{"formula": "amorphous SiO2 slab bearing 4.1 OH per square nanometer of surface", "case": "band of the O-H stretch of OH bonded to Si (2 modes per cell) at the reacting site before the step O-H* + Si2Cl6 → O-Si(SiCl3)Cl2* + HCl (SiCl3 = trichlorosilyl), 1.5 nm² cell", "xc": "PBEsol", "remark": "not checked against measurements; one small patch, and a learned potential made the glass", "out-of-plane IR intensity per cell [km/mol]": 67}
{"formula": "Sc-doped Σ7 (21-30)[0001] symmetric tilt grain boundary of hcp Ru", "case": "substituting for Ru 2.7 Å from the boundary plane, one solute atom per 0.61 nm²", "xc": "r2SCAN", "remark": "this method missed its lab check", "E_seg relative to a substitutional site in bulk Ru (negative if bound) [eV]": -1.20}
{"formula": "non-crystalline InGaZnO4", "case": "In atom (neighbours O at 2.11, 2.11, 2.13, 2.14 and 2.14 Å; nearest metal Ga at 2.98 Å; 2.37 Å from the defect) at an O vacancy (charge +1; the missing O was bonded to 3 In and 1 Zn; nearest metals In at 2.1 Å, In at 2.3 Å, In at 2.4 Å, Zn at 2.4 Å and Zn at 3.0 Å)", "xc": "r2SCAN", "remark": "not checked against measurements; a learned potential made the glass; it may ionize in a larger cell; this method's Ga and In couplings were 30 to 70% too small in two measured radicals; the isotropic part lacks core polarization; this form is never the stable one in HSE06", "¹¹⁵In Fermi contact hyperfine coupling [MHz]": 280, "principal value of A(¹¹⁵In) with the smallest magnitude [MHz]": 270, "¹¹⁵In hyperfine coupling tensor principal component (intermediate in magnitude) [MHz]": 270, "¹¹⁵In hyperfine coupling tensor principal component (largest in magnitude) [MHz]": 299}